{"compound": "monoclinic Pd1 Sr1 Zn11", "space_group": "#12", "method": "DFT (r2SCAN)", "interband imaginary permittivity ε″ at 3 eV": 11, "interband imaginary permittivity ε″ at 5 eV": 4.4}
{"compound": "monoclinic Au2 Pd8 Sn1", "space_group": "#12", "method": "DFT (r2SCAN)", "interband imaginary permittivity ε″ at 0.5 eV": 90, "interband imaginary permittivity ε″ at 0.75 eV": 62, "interband imaginary permittivity ε″ at 1 eV": 45, "interband imaginary permittivity ε″ at 1.25 eV": 33, "interband imaginary permittivity ε″ at 1.5 eV": 26, "interband imaginary permittivity ε″ at 2 eV": 18}
{"compound": "orthorhombic ordered TaTe₀.₅S₁.₅", "space_group": "#44", "method": "r2SCAN+rVV10", "interband imaginary permittivity ε″ at 3 eV": 5.5, "interband imaginary permittivity ε″ at 5 eV": 11}
{"compound": "La2Si2I", "space_group": "Imma", "method": "r2SCAN+rVV10", "interband imaginary permittivity ε″ at 0.5 eV": 14, "interband imaginary permittivity ε″ at 0.75 eV": 11, "interband imaginary permittivity ε″ at 1 eV": 11, "interband imaginary permittivity ε″ at 1.25 eV": 11, "interband imaginary permittivity ε″ at 1.5 eV": 13, "interband imaginary permittivity ε″ at 2 eV": 13}